Simulation summary

optB88-vdW//rev-vdW-DF2 run on CH3C(CH2)CHC(CH3)CH2O* → CH3C(CH)CHC(CH3)CH2O* + H* on Ru(10-11) (remark: not checked against measurements) finished: reaction energy for separately adsorbed reactants and products = -0.48 eV
r²SCAN run on amorphous multicomponent oxide with In, Ga and Zn cations in a mole ratio of 1:1:2, H atom (neighbours Ga at 1.55 Å (which has 3 O), Zn at 1.97 Å (4 O); nearest O at 2.44 and 2.79 Å) at an O vacancy holding one H (charge -1; as H on metal; the missing O was bonded to 2 Ga and 1 Zn; nearest metals Ga at 1.6 Å, Zn at 2.0 Å, In at 3.0 Å, Zn at 3.2 Å and Zn at 3.4 Å) (remark: such values missed their lab check, which had only other elements; a learned potential made the glass; it may ionize in a larger cell; metals trap two of the electrons, and in HSE06 such forms are almost never as stable as charge +1; includes a lasting rearrangement of the glass) finished: C_Q (e²qQ/h) of ²H = 0.080 MHz, quadrupolar asymmetry = 0.11